Within PET-OMat-S (machine-learned potential), Mo4Pt3Ag (Cmm2, orthorhombic) is found to have an incompressibility of 241 GPa. SrAg2Se2 (P-3m1) was studied in PET-OMat-S (machine-learned potential), where its incompressibility equals 49 GPa. Within MACE-MPA-0 (machine-learned potential), SrCaSn3O8 (Cm, monoclinic) is found to have an incompressibility of 102 GPa. Within DFT-PBEsol, Ti2GeN (R-3m, rhombohedral) is found to have an incompressibility of 173 GPa. YTlTeS (C2/m, monoclinic) was studied in DFT-PBEsol, where its incompressibility equals 41 GPa. ZrCu2Sn (P6_3/mmc, hexagonal) was studied in MACE-MPA-0 (machine-learned potential), where its incompressibility equals 128 GPa. MnNi5 (P-6m2, hexagonal) was studied in PET-OMat-S (machine-learned potential), where its incompressibility equals 194 GPa. Within DFT-PBEsol, Ca2AgSi (Fm-3m) is found to have an incompressibility of 50 GPa. Within DFT-PBEsol, ScWV4 (F-43m, cubic) is found to have an incompressibility of 178 GPa. Within PET-OMAD-S (machine-learned potential), TiOs (R-3m) is found to have an incompressibility of 234 GPa. Hg3GeS4 (P1) was studied in HSE06+D3(BJ), where its incompressibility equals 46 GPa. SrLaIr4Ge4 (Cmmm, orthorhombic) was studied in MACE-MPA-0 (machine-learned potential), where its incompressibility equals 101 GPa. Within DFT-HSE06, Hf2MoPd (P4/mmm, tetragonal) is found to have an incompressibility of 158 GPa. CuAsS (Pmn2_1, orthorhombic) was studied in SevenNet-l3i5 (machine-learned potential), where its incompressibility equals 82 GPa. HfMoN2 (P-6, hexagonal) was studied in DFT-PBEsol, where its incompressibility equals 289 GPa. ordered In0.75Al0.25P0.5Sb0.5 (Pmm2, orthorhombic) was studied in DFT-PBEsol, where its incompressibility equals 56 GPa. W3Mo6MnCr2 (Imm2, orthorhombic) was studied in MACE-MPA-0 (machine-learned potential), where its incompressibility equals 306 GPa. Cs2AuScH6 (Cm, monoclinic) was studied in PET-OMat-S (machine-learned potential), where its incompressibility equals 12 GPa. Within PET-MAD-S 1.6 (machine-learned potential), ZrV2Ru3 (P4/mmm, tetragonal) is found to have an incompressibility of 167 GPa. HgCd3S3Se (R3m) was studied in BEEF-vdW, where its incompressibility equals 46 GPa. Zr2ZnIn (I4/mmm, tetragonal) was studied in DFT-PBEsol, where its incompressibility equals 108 GPa. ScRuCo2C (P4/mmm, tetragonal) was studied in DFT-PBEsol, where its incompressibility equals 239 GPa. Within DFT (LDA), BaSrBiF (P4/nmm, tetragonal) is found to have an incompressibility of 33 GPa. Within DFT-PBEsol, ordered GaP0.25As0.25Sb0.5 (R3m, rhombohedral) is found to have an incompressibility of 61 GPa.